Computed values

[MS2] SrSc2Si2 (P4mm) (remark: doubtful: it includes the strain energy of another functional's geometry): heat of formation = -0.32 eV/atom
[PET-OMat-S (machine-learned potential)] HfVTiN3 (P3m1): elastic tensor component C44 = 169.8 GPa, isotropic Poisson ratio (VRH) = 0.258, polycrystalline P-wave velocity = 6.944 km s⁻¹, polycrystalline shear wave velocity = 3.965 km s⁻¹, θD from the mean sound velocity = 606.4 K
[LDA] CaMnF2I2 (R-3m) (remark: doubtful): electron effective mass m* = 2.95 m₀
[RPBE+D3] GeSiO4 (P21): hole effective mass (harmonic mean over directions) = 2.697 m₀